First-principles data

| Formula | Symmetry | Case | Method | Remark | Result |
|---|---|---|---|---|---|
| zinc-blende BN | - | W on the B site, neutral, 1 unpaired electron | HSE06 (partly with r2SCAN force constants) + T-matrix and Boltzmann transport | the same calculation in r2SCAN missed its lab check; leaves out scattering by the defect's spin or reorientation; from a small supercell, whose images affect the defect strongly; the force constants are rough | lattice thermal conductivity at 300 K for a defect concentration of 1 × 10¹⁷ cm⁻³ 883 W/m·K; κ_L at 300 K with 1 × 10¹⁸ defects/cm³ 839 W/m·K; lattice heat conductivity for 1 × 10¹⁹ defects per cubic centimeter at 300 K 659 W/m·K; lattice contribution to the thermal conductivity at 300 K with 1 × 10²⁰ defects per cm³ 273 W/m·K; 300 K lattice thermal conductivity at a defect density of 1E21 cm-3 53.3 W/m·K |
| zinc-blende InAs | - | Ge on the As site, charge -1, no free-carrier scattering | PBEsol (partly with r2SCAN force constants) + T-matrix and Boltzmann transport | the same calculation in r2SCAN missed its lab check on dopants that give free carriers; the defect's scattering is probably a little low; the change in the bonds probably reaches beyond the atoms calculated; the host's gap nearly or wholly closes in this functional | lattice thermal conductivity at 300 K for a defect concentration of 1 × 10¹⁷ cm⁻³ 20.8 W/m·K; κ_L at 300 K with 1 × 10¹⁸ defects/cm³ 20.8 W/m·K; lattice heat conductivity for 1 × 10¹⁹ defects per cubic centimeter at 300 K 20.5 W/m·K; lattice contribution to the thermal conductivity at 300 K with 1 × 10²⁰ defects per cm³ 18.3 W/m·K; 300 K lattice thermal conductivity at a defect density of 1E21 cm-3 12.4 W/m·K |
| β-SiC | - | Au on the Si site, neutral, 3 unpaired electrons | r2SCAN + T-matrix and Boltzmann transport | this method missed its lab check; leaves out scattering by the defect's spin or reorientation; rough, as it's largely extrapolated to long waves | 300 K lattice thermal conductivity at a defect density of 1E21 cm-3 44.5 W/m·K |
| zinc-blende AlAs | - | B interstitial defect, charge +1, no free-carrier scattering | r2SCAN + T-matrix and Boltzmann transport | this method missed its lab check on dopants that give free carriers; the defect's scattering is probably a little low | lattice thermal conductivity at 300 K for a defect concentration of 1 × 10¹⁷ cm⁻³ 99.9 W/m·K; κ_L at 300 K with 1 × 10¹⁸ defects/cm³ 95.0 W/m·K; lattice heat conductivity for 1 × 10¹⁹ defects per cubic centimeter at 300 K 71.3 W/m·K; lattice contribution to the thermal conductivity at 300 K with 1 × 10²⁰ defects per cm³ 32.0 W/m·K; 300 K lattice thermal conductivity at a defect density of 1E21 cm-3 11.1 W/m·K |
| sapphire (Al2O3) | - | P on the Al site, charge -2, P relaxed off the site, no free-carrier scattering, 1e20 defects/cm³, averaged over directions | PBEsol (partly with r2SCAN force constants) + T-matrix and Boltzmann transport | the same calculation in r2SCAN missed its lab check on dopants that give free carriers; the defect's scattering is probably a little low | 300 K lattice thermal conductivity with phonon MFPs boundary-limited to 20 nm 9.58 W/m·K; 300 K lattice thermal conductivity with phonon MFPs boundary-limited to 100 nm 14.5 W/m·K; 300 K lattice thermal conductivity with phonon MFPs boundary-limited to 1000 nm 21.1 W/m·K |
| ZnInGaO4 | R3m | Nb on Zn's site, ordered model, charge +3, no free-carrier scattering, 1e20 defects/cm³, averaged over directions | PBEsol (partly with r2SCAN force constants) + T-matrix and Boltzmann transport | the same calculation in r2SCAN missed its lab check on dopants that give free carriers; the real, disordered material conducts heat much less well | lattice thermal conductivity at 300 K with defect scattering from the mass difference only 22.4 W/m·K |
| diamond cubic Si | - | Mn substitutional, neutral, 3 unpaired electrons, 1e20 defects/cm³ | HSE06 (partly with r2SCAN force constants) + T-matrix and Boltzmann transport | the same calculation in r2SCAN missed its lab check; leaves out scattering by the defect's spin or reorientation; rough, as its electronic state depends on the k-points | lattice thermal conductivity at 300 K with defect scattering from the mass difference only 133 W/m·K; κ_lat at 300 K with the defect modeled as a pure force-constant perturbation 47.5 W/m·K |
| alpha-GaN | - | Sn on the Ga site, charge +1, no free-carrier scattering, 1e20 defects/cm³ | HSE06 (partly with r2SCAN force constants) + T-matrix and Boltzmann transport | the same calculation in r2SCAN missed its lab check on dopants that give free carriers; the defect's scattering is probably a little low | 300 K lattice thermal conductivity k_⊥c 165 W/m·K; lattice contribution to the thermal conductivity in the c direction at 300 K 158 W/m·K |
| zinc-blende GeSi | #216 | P interstitial defect, ordered model, charge +1, no free-carrier scattering | HSE06 (partly with r2SCAN force constants) + T-matrix and Boltzmann transport | the same calculation in r2SCAN missed its lab check on dopants that give free carriers; from a small supercell, whose images affect the defect strongly; the real, disordered material conducts heat much less well; rough, as an atom is too loosely held to be harmonic | lattice thermal conductivity at 300 K for a defect concentration of 1 × 10¹⁷ cm⁻³ 132 W/m·K; κ_L at 300 K with 1 × 10¹⁸ defects/cm³ 130 W/m·K; lattice heat conductivity for 1 × 10¹⁹ defects per cubic centimeter at 300 K 111 W/m·K; lattice contribution to the thermal conductivity at 300 K with 1 × 10²⁰ defects per cm³ 59.9 W/m·K; 300 K lattice thermal conductivity at a defect density of 1E21 cm-3 20.9 W/m·K |
| C | #227 | Zr substitutional, neutral | PBEsol (partly with r2SCAN force constants) + T-matrix and Boltzmann transport | the same calculation in r2SCAN missed its lab check; rough, as it's largely extrapolated to long waves; from a small supercell, whose images affect the defect strongly | 300 K lattice thermal conductivity at a defect density of 1E21 cm-3 118 W/m·K |
| cubic InP | #216 | Sb on the In site, charge +1, 1 unpaired electron, no free-carrier scattering, 1e20 defects/cm³ | r2SCAN + T-matrix and Boltzmann transport | this method missed its lab check on dopants that give free carriers; the defect's scattering is probably a little low; leaves out scattering by the defect's spin or reorientation | 300 K lattice thermal conductivity with phonon MFPs boundary-limited to 20 nm 3.76 W/m·K; 300 K lattice thermal conductivity with phonon MFPs boundary-limited to 100 nm 7.76 W/m·K; 300 K lattice thermal conductivity with phonon MFPs boundary-limited to 1000 nm 13.1 W/m·K |
| rock-salt MgO | - | Sn on the Mg site, charge +2, no free-carrier scattering, 1e20 defects/cm³ | HSE06 (partly with r2SCAN force constants) + T-matrix and Boltzmann transport | the same calculation in r2SCAN missed its lab check on dopants that give free carriers; the defect's scattering is probably a little low | 300 K lattice thermal conductivity with phonon MFPs boundary-limited to 20 nm 16.0 W/m·K; 300 K lattice thermal conductivity with phonon MFPs boundary-limited to 100 nm 23.9 W/m·K; 300 K lattice thermal conductivity with phonon MFPs boundary-limited to 1000 nm 31.3 W/m·K |
| cubic BAs | F-43m | P on B's site, neutral, 1e20 defects/cm³ | PBEsol (partly with r2SCAN force constants) + T-matrix and Boltzmann transport | the same calculation in r2SCAN missed its lab check; rough, as its electronic state depends on the k-points; the force constants are rough | lattice thermal conductivity at 300 K with defect scattering from the mass difference only 696 W/m·K; κ_lat at 300 K with the defect modeled as a pure force-constant perturbation 105 W/m·K |
| alpha-Ge | - | Se substitutional, charge +1, 1 unpaired electron, no free-carrier scattering, 1e20 defects/cm³ | PBEsol (partly with r2SCAN force constants) + T-matrix and Boltzmann transport | the same calculation in r2SCAN missed its lab check on dopants that give free carriers; leaves out scattering by the defect's spin or reorientation; from a small supercell, whose images affect the defect strongly; the host's gap nearly or wholly closes in this functional; sensitive to a small gap between the defect's levels | lattice thermal conductivity at 300 K with defect scattering from the mass difference only 49.8 W/m·K; κ_lat at 300 K with the defect modeled as a pure force-constant perturbation 35.2 W/m·K |
| zinc-blende GaAs | F-43m | P on Ga's site, neutral, 1e20 defects/cm³ | PBEsol (partly with r2SCAN force constants) + T-matrix and Boltzmann transport | the same calculation in r2SCAN missed its lab check; from a small supercell, whose images affect the defect strongly; the force constants are rough | lattice thermal conductivity at 300 K with defect scattering from the mass difference only 32.9 W/m·K; κ_lat at 300 K with the defect modeled as a pure force-constant perturbation 15.5 W/m·K |
| AlSb | F-43m | Ga on Al's site, neutral | r2SCAN + T-matrix and Boltzmann transport | this method missed its lab check | lattice thermal conductivity at 300 K for a defect concentration of 1 × 10¹⁷ cm⁻³ 62.8 W/m·K; κ_L at 300 K with 1 × 10¹⁸ defects/cm³ 62.5 W/m·K; lattice heat conductivity for 1 × 10¹⁹ defects per cubic centimeter at 300 K 60.0 W/m·K; lattice contribution to the thermal conductivity at 300 K with 1 × 10²⁰ defects per cm³ 45.4 W/m·K; 300 K lattice thermal conductivity at a defect density of 1E21 cm-3 21.8 W/m·K |